{"formula": "a-SiO₂ (4.1 F/nm²)", "case": "etch step (*O)SiF3 + ClF3(g) → *OClF2 + SiF4(g) (ClF3 breaking the last Si-O back bond; once the site has reacted with 2 HF), initial d(Si-F) = 1.56, 1.57, 1.57 Å and d(Si-O) = 1.60 Å at the reacting Si, 1.60 Å bond broken, cell area 1.45 nm²", "xc": "HSE06-D3(BJ)//r2SCAN+rVV10 with a CCSD(T) cluster correction", "remark": "not checked against measurements; a better way to the gas may need less; one patch of a glass that a learned potential made; one site of one small amorphous model; the surface is metastable, as it has a lower form", "desorption energy of the gaseous product [eV]": 0.37}